DFT results

* OH-terminated amorphous HfO₂ (6.7 OH nm⁻²), surface Hf atom (bonded to 6 O, and to F of the adsorbate; 3.1 Å below the adsorbate-free surface's top heavy atom) beside reacted ClF3 (split into ClF (with no bond to the surface) and 2 × F (on Hf)), surface coverage 0.84 nm⁻²: r²SCAN on r²SCAN+rVV10 geometries (remark: one small patch, and a learned potential made the glass; other products may be lower) Bader charge of Hf (ground state) 2.68 e, Bader charge of Hf (with the core hole, counting its charge) 2.84 e
* perovskite SrHfO3 with 1 Y for Hf and 1 F for O in 8 formula units, lowest arrangement found, stress-free, space group P1: HSE06 on r²SCAN+rVV10 geometries (remark: not checked against measurements) calculated band gap 5.7 eV
* gaseous TaH(NMe2)4: PBE0-D3(BJ) dipole moment 1.84 D, HOMO energy -5.89 eV, calculated HOMO-LUMO gap 5.59 eV, zero-point energy 879.4 kJ/mol, standard entropy at 298 K 606 J/(mol K), harmonic wavenumber of the strongest infrared band 2978 cm-1
* non-crystalline InGaZnO₄, Zn atom (neighbours O at 1.93, 2.06, 2.11 and 2.44 Å; H at 1.71 Å; nearest metal Zn at 2.72 Å; 1.71 Å from the defect) at an O vacancy holding two H (charge 0; as two H on metals; the missing O was bonded to 2 In, 1 Ga and 1 Zn; nearest metals Ga at 2.1 Å, In at 2.2 Å, Zn at 2.3 Å, In at 2.5 Å and Zn at 3.2 Å): LAK on r²SCAN geometries (remark: such values missed their lab check; a learned potential made the glass) quadrupole coupling C_Q of ⁶⁷Zn -14.2 MHz, field-gradient asymmetry η 0.53
* Al_Ga with added H near the a-Al₂O₃/a-InGa₃Zn₂O₈ interface, within non-crystalline InGa₃Zn₂O₈, 2.1 Å from interface no. 1: HSE06 (remark: one site in one model; not checked against measurements) binding energy (positive if bound) relative to a free H atom (Fermi level at the VBM of amorphous InGa3Zn2O8) 5.57 eV, binding energy (positive if bound) relative to a free H atom (Fermi level at mid-gap of amorphous InGa3Zn2O8) 4.14 eV, binding energy (positive if bound) relative to a free H atom (Fermi level at the CBM of amorphous InGa3Zn2O8) 2.71 eV
* β-Si₃N₄(0001) termination carrying 6.0 NH₂ + 6.0 NH per nm², surface N atom (bonded to H and Si, and to Sn of the adsorbate; accepting an H bond from N, donating an H bond to N; level with the adsorbate-free surface's top heavy atom) beside the adsorbed product of the step N-H* + Sn(NMe2)4 → N-Sn(NMe2)3* + HNMe2, surface coverage 0.67 nm⁻²: r²SCAN ΔSCF on r²SCAN+rVV10 geometries (remark: its lab check passed, but had no case like this; the product may have lower forms) core-level N 1s binding energy (from the vacuum level of the adsorbate-free surface, calibrated to one measured line) 401.16 eV, core-level N 1s binding-energy shift (relative to the substrate's own line) 0.74 eV, initial-state part of the N 1s shift (relative to the substrate's own line) 0.76 eV, final-state (screening) part of the N 1s shift (relative to the substrate's own line) -0.02 eV
* SiHBr₃* → SiHBr₂* + Br* on the Si-terminated tetragonal WSi₂(112) surface: RPBE//rev-vdW-DF2 (remark: not checked against measurements) reaction energy (each species adsorbed separately) -1.46 eV
* RP-structured Ca₂HfO₄, (001) film, in-plane strain εxx = εyy = -2%, space group Pbca: r²SCAN+rVV10 (remark: not checked against measurements) effective coordination number of Hf 6, largest displacement of Hf from its ideal site 0.00 Å, largest displacement of O from its ideal site 0.60 Å
* Ne–Re pair (neutral atoms, isolated), lowest-energy state found, with respect to the isolated atoms: scalar-relativistic MP2 (remark: not checked against measurements; lacks spin-orbit coupling, which matters here) interaction energy (1.5 Å apart) 10.14 eV, interaction energy (1.6 Å apart) 7.151 eV, interaction energy (1.8 Å apart) 3.469 eV, interaction energy (2 Å apart) 1.835 eV, interaction energy (2.2 Å apart) 1.028 eV, interaction energy (2.4 Å apart) 0.586 eV
* amorphous indium-gallium oxide (1:1 In:Ga), O atom (bonded to 3 In and 1 Ga; to 2 In and 1 Ga without the defect; 3.04 Å from the defect) at an O vacancy holding one H (charge +1; as H on metal; the missing O was bonded to 4 In; nearest metals In at 2.2 Å, In at 2.3 Å, In at 2.4 Å, In at 2.5 Å and In at 3.7 Å): r2SCAN (remark: not checked against measurements; a learned potential made the glass; without the cell's charged background, about 0.2 eV higher per unit of positive charge; with the core hole its sign may differ) initial-state O 1s binding-energy shift (relative to its element's mean in the defect-free film) 0.12 eV, initial-state O 1s binding-energy shift (relative to the same atom without the defect) 0.41 eV
* β-Ga₂O₃ (C2/m) with 5.56% Cl occupancy of the O sublattice (N_Cl = 3.2×10²¹ cm⁻³), periodic array of neutral dopants, site beside 3 Ga (1 of them tetrahedral), at the undoped r2SCAN lattice, no spin-orbit coupling: HSE06 on r²SCAN geometries (remark: this method missed its lab check) optical effective mass along a (undoped host with as many electrons in rigid bands) 0.591 m_e, optical effective mass along b (undoped host with as many electrons in rigid bands) 0.556 m_e, optical effective mass normal to a and b (undoped host with as many electrons in rigid bands) 0.546 m_e
* diamond cubic Si (Fd-3m), interstitial Au, charge 0, spin 1/2, about Td symmetry, nucleus: Si with 4 Si at 2.35 to 2.36 Å, 4.55 Å from the atom with the most spin, mean of 12 alike: HSE06 (remark: this charge is never the stable one; probably depends on the cell's size; the isotropic part lacks core polarization) isotropic ²⁹Si hyperfine coupling a -1.90 MHz, axial ²⁹Si hyperfine coupling b (A∥ = a + 2b) -0.87 MHz
* orthorhombic Pca2_1 HfO₂ doped with Si on 3.12% of the cation sites, with uncompensated vacancies on 3.12% of the O sites, stress-free, single Hf₃₁SiO₆₂ special quasirandom structure, collective polarization reversal through the nonpolar tetragonal intermediate: r²SCAN+rVV10 (remark: the tetragonal structure is distorted) volume per cation site (at the transition state) 33.08 Å³, calculated band gap (at the transition state) 1.6 eV
* OH-terminated amorphous SiO₂ (4.1 OH nm⁻²), N atom (in a molecule with no bond to the surface; bonded to 3 H; accepting an H bond from O, donating an H bond to O) of intact adsorbed NH3, surface coverage 0.69 nm⁻²: HSE06 ΔSCF on r²SCAN+rVV10 geometries (remark: its lab check passed, but had no case like this; one small patch, and a learned potential made the glass; the surface is metastable, as it has a lower form) core-level N 1s binding energy (from the vacuum level of the adsorbate-free surface, calibrated to one measured line) 405.67 eV
* Ni2Al3 (P-3m1), O migration by the interstitial mechanism, in the slowest direction, along [001]: RPBE + harmonic transition-state theory on rescaled r²SCAN geometries and vibrations (remark: not checked against measurements; a lower path may have been missed; reaching this path from the most stable site may cost more) log10 of the diffusivity in m²/s (100 °C) -47.8, log10 of the diffusivity in m²/s (400 °C) -29.3, log10 of the diffusivity in m²/s (800 °C) -20.7, activation energy of diffusion (Arrhenius slope at 400 °C) 3.07 eV, log10 of the diffusion prefactor D0 in m²/s (400 °C) -6.3
* gaseous nitrous oxide (N2O), N atom (bonded to N and O), free molecule: HSE06 ΔSCF on r²SCAN+rVV10 geometries core-level N 1s binding energy (from the vacuum level, calibrated to one measured line) 412.86 eV, core-level N 1s binding-energy shift (relative to N bonded to 3 H in gaseous NH3) 7.34 eV